Computed values

| compound | symmetry | system | method | remark | result | lab value |
|---|---|---|---|---|---|---|
| CdZn5S5O | P3m1 | - | AM05 | doubtful: it includes the strain energy of another functional's geometry | ΔH_mix relative to CdZn5O6 (P3m1) and CdZn5S6 (P3m1) 65.06 meV atom⁻¹ | - |
| InGaAl2N4 | Cm | neutral Al-on-Ga antisite, 32-atom cell, from the pure elements | DFT-r2SCAN | doubtful: it includes the strain energy of another functional's geometry | E_form -2.0 eV | - |
| half-Heusler YNiBi | F-43m | - | DFT-PBE | - | calculated largest spacing between adjacent energy levels near the Fermi level 0.268 eV; calculated E_LUMO − E_HOMO 0.268 eV | - |
| 1T'-MoTe2 | - | two-dimensional (2D) nanosheet, layer number N = 1 | rev-vdW-DF2 | - | density of states within about 0.2 eV of the Fermi energy 0.258 states/eV per atom | - |
| NbMoTe4 | P-6m2 | neutral Mo interstitial, 24-atom cell, from the pure elements | rVV10 | - | E_form 1.8 eV | - |
| TaMoN2 | P3m1 | C substituting for N (site 4 of 4), 25% C | DFT-PBEsol | - | density of states within about 0.4 eV of the Fermi energy 0.346 states/eV per atom | - |
| cotunnite-type SrH2 | Pnma | (001) surface, 7.2 Å film | SevenNet-l3i5 (machine-learned potential) | - | surface energy σ 0.4 J/m² | - |
| Ac2ZnPb | Fm-3m | La(Ac), 1 of 16 replaced | DFT-PBEsol | - | density of states within about 0.4 eV of the Fermi energy 0.899 states/eV per atom | - |
| Si5GeP6 | - | two-dimensional (2D) nanosheet | revTPSS | doubtful: the result may have an error that comes from the set-up or the analysis | E_vac − E_VBM 5.8 eV | - |
| TaNb3AsP3 | Cm | (010) surface, 8.4 Å film | optB88-vdW | - | workfunction 4.8 eV | - |
| PbF2(001) surface | P212121 | t_film = 16.1 Å | DFT-PBEsol | - | E_vac − E_VBM 6.4 eV | - |
| ordered Sn0.5Si0.5O2 | P21 | - | DFT-PBEsol | - | cell length a 5.328 Å; unit-cell parameter b 4.237 Å; c-axis lattice parameter 7.807 Å | - |
| SeO3 | C2/m | - | PBE+D3(BJ) | - | direction-averaged optical dielectric constant 4.116; directionally averaged long-wavelength refractive index 2.029 | - |
| Fe2CoPd(110) surface | P4/mmm | t_film = 3.8 Å | DFT-PBEsol | - | ⟨dNN⟩ 2.374 Å; slab thickness d between the centres of the outermost atoms 1.909 Å; shortest nearest-neighbor distance 2.298 Å | - |
| CoPtNi2Si4 | Pm | - | DFT-r2SCAN | - | cell length a 5.187 Å; unit-cell parameter b 3.365 Å; c-axis lattice parameter 5.780 Å; density 7.961 g/cc; ⟨dNN⟩ 2.294 Å; average distance between Co and its 10 nearest neighbours 2.492 Å | - |
| Mo3Se5S | Cm | - | DFT (LDA) | - | volume 19 A^3/atom | - |
| orthorhombic BaSi2 | Pnma | P(Si) (site 3 of 3), 1 of 16 replaced | DFT-PBE | - | cell length a 9.078 Å; unit-cell parameter b 6.720 Å; c-axis lattice parameter 11.57 Å; avg. dopant–NN distance (3 neighbors) 2.339 Å; per-atom volume change ΔV/V0 -0.676 % | - |
| cubic ZnSe(110) surface | - | t_film = 12.0 Å | DFT-PBE | - | surface energy σ 0.4 J/m² | surface energy = 0.6 J/m² ((110) face, fracture energy, fracture experiments) |
| HfSSe | P21/m | two-dimensional (2D) nanosheet, 3L | HSE06@PBE | - | E_vac − E_VBM 6.3 eV | - |
| MgB2TiO6 | R-3 | Zr(Ti), 1 of 4 replaced | HSE03 | - | calculated largest spacing between adjacent energy levels near the Fermi level 4.147 eV; calculated E_LUMO − E_HOMO 4.147 eV | - |
| Se | P3121 | H(i)^×, 27-site supercell, all Δμ = 0 relative to the elemental phases | DFT-PBE | doubtful: it includes the strain energy of another functional's geometry | E_form 1.2 eV | - |
| CsScF4(100) surface | I-4m2 | t_film = 8.1 Å | DFT-PBE | - | EA 1.7 eV | - |
| ZrTiW12 | Cmmm | - | DFT-PBEsol | - | density of states within about 0.4 eV of the Fermi energy 0.579 states/eV per atom; ΔH_mix relative to TiW6 (Fmmm) and ZrW6 (Fmmm) 1.346 meV atom⁻¹ | - |
| B1 AlN | - | Si(Al), 1 of 27 replaced | DFT-r2SCAN | - | total spin magnetic moment of the cell 0.999 μ_B; highest spin magnetic moment among all atomic sites 0.346 μ_B | - |
| CdInGaSe4 | P222 | - | DFT-r2SCAN | - | volume 28 A^3/atom | - |
| fcc Co(111) surface | - | t_film = 12.0 Å | DFT-PBEsol | - | workfunction 5.2 eV | Co (fcc, Fm-3m): work function = 5 eV |
| Ti2AgCu | P4mm | - | DFT-PBEsol | - | bulk elastic modulus 140 GPa | - |
| CuGaI2Br2 | C2/m | - | PBE+D3(BJ) | - | formation energy -0.6 eV per atom | - |
| Hg3Zn2SeTe4 | Cm | neutral Zn vacancy (next to 4 Te), 30-atom cell, from the pure elements | PET-MAD-S 1.6 (machine-learned potential) | - | E_form 2.1 eV | - |
| Zr3STe5 | P3m1 | Bi(Te) (site 4 of 5), 1 of 20 replaced | PBE+D3(BJ) | - | substitution energy 1.3 eV | - |
| GdTaO4 | P2/c | Zr(Ta), 1 of 4 replaced | SevenNet-l3i5 (machine-learned potential) | - | substitution energy 1.1 eV | - |
| La4Se3O4 | Amm2 | neutral La vacancy (site 2 of 3), 33-atom cell, from the pure elements | DFT (LDA) | doubtful: it includes the strain energy of another functional's geometry | E_form 10.3 eV | - |